Calculated properties

Al substituting for Ge in CaAu2Ge2 [I4/mmm] (1 in 10) was studied in AM05, where its average DOS within approximately ±0.4 eV of the Fermi level equals 0.342 states/eV per atom.

NbCo9Al2 [P4/mmm] was studied in r2SCAN, where its average DOS within approximately ±0.4 eV of the Fermi level equals 0.795 states/eV per atom, its spin polarization near the Fermi level equals -69.71 % and its largest on-site spin moment equals 1.594 μ_B.

Within r2SCAN, a neutral Sr-on-Ca antisite in SrCa2Zn2Si2 [R-3m] (28-atom cell) is found to have an average DOS within approximately ±0.4 eV of the Fermi level of 0.394 states/eV per atom.

Within MS1, an indium-on-silicon substitution in A15 trimolybdenum silicide [Pm-3n] (with 12.5% indium) is found to have an average DOS within approximately ±0.4 eV of the Fermi level of 0.476 states/eV per atom.